1. YMgCu2Ga2 [P-3m1]: r2SCAN avg. Bader vol. (Y) 16.5 Å^3, avg. Bader vol. (Mg) 5.7 Å^3, avg. Bader vol. (Cu) 19.3 Å^3, avg. Bader vol. (Ga) 21.7 Å^3
2. C₄H₁₀I₃NOPb [P2₁2₁2₁]: r2SCAN+rVV10 b-axis hole mass mh,b 0.81 m₀, hole mass along the a-axis 1.8 m₀
3. Sr2Ag [C2/m]: r2SCAN second-order elastic constant C11 24.9 GPa, second-order elastic constant C12 15.3 GPa, second-order elastic constant C13 11.4 GPa, second-order elastic constant C22 30.1 GPa, second-order elastic constant C23 12.5 GPa, second-order elastic constant C33 39.4 GPa
4. Sc₄MgRu [P4/mmm]: r2SCAN abs(CQ) for Ru 25.6 MHz, position of the highest-frequency peak in the ruthenium NQR spectrum 7.67 MHz
5. CaGe3Se4 [Pm]: r2SCAN shifted to the HSE06 gap RI (long-wavelength limit) 3.69, ion-clamped dielectric constant 13.6, RI at 589 nm 4.41, optical anisotropy Δn in the long-wavelength limit 0.498, Δn(589 nm) 0.701, E_onset (direct absorption, α = 1/μm) 1.06 eV
6. Ba2Mg4AuGe3 [P-4m2]: r2SCAN dip position in the reflection spectrum 560 nm, reflectance at the dip minimum 36 %
7. Ta₃Sb [P4/mmm]: r2SCAN first-neighbor distance r(Ta–Ta) 2.90 Å, Ta–Sb nearest-neighbor distance 2.93 Å
8. C₆H₁₁Cd₂Cl₅N₂O₃ [P1̄]: r2SCAN+rVV10 ΔE_hull 146 meV per atom, cohesive energy 4.09 eV/atom, ρ_calc 2.54 g/cc
9. Ba₄RhSe [C2/m]: r2SCAN+rVV10 G 6.1 GPa, E-modulus 15.9 GPa, Poisson coefficient 0.30, ρ_calc 4.42 g/cc, bulk modulus (K) 11.5 GPa, universal anisotropic index 2.2
10. AgIrF₆ [I4̄m2]: r2SCAN electron effective mass in the ab plane 43 m₀, effective mass of electrons along the crystallographic c axis 7.7 m₀
11. ZnAuF5 [P-1]: HSE06 calculated direct gap Eg^dir 4.15 eV, calculated band-gap energy (incl. SOC) 3.89 eV, calculated SOC-corrected minimum direct gap 4.25 eV
12. K₂Tl₃Br₅ [C2/m]: r2SCAN r2SCAN Eg w/o SOC 2.72 eV
13. Ba₃Sr₃Ag₂Au [P6̄2m]: r2SCAN μ_Ba 0.07 μB, μ_Sr 0.04 μB, μ_Ag 0.03 μB
14. CsLuCuTe₃ [P2₁/m]: r2SCAN+rVV10 avg. Bader vol. (Cs) 38.6 Å^3, avg. Bader vol. (Lu) 15.4 Å^3, avg. Bader vol. (Cu) 15.2 Å^3, avg. Bader vol. (Te) 43.7 Å^3
15. Ca₆Cu₂Sn [Immm]: r2SCAN first-neighbor distance r(Cu–Cu) 2.40 Å, Ca–Cu nearest-neighbor distance 2.98 Å, Ca–Sn nearest-neighbor distance 3.25 Å
16. La₂MnFeO₆ [C2/m]: r2SCAN+U Vzz(La) -11.0 ×10²¹ V/m², EFG asymmetry parameter η at the La site 0.77, abs(CQ) for La 54.9 MHz, position of the highest-frequency peak in the lanthanum NQR spectrum 11.0 MHz, Vzz(Mn) -3.26 ×10²¹ V/m², EFG asymmetry parameter η at the Mn site 0.37